formula  space group  functional  remark  formation energy [eV/atom]
Ta5RhPt4  P4/mmm  mBEEF  doubtful: it includes the strain energy of another functional's geometry  -0.69
intermetallic Pd2Ag7  P-62m, no. 189  vdW-DF3-opt1  doubtful: it includes the strain energy of another functional's geometry  0.00
Mn3Al2B2  Cmmm  PBEsol  doubtful  -0.45
Ca5Ag4Zn  P4/mmm  PBEsol  -  -0.27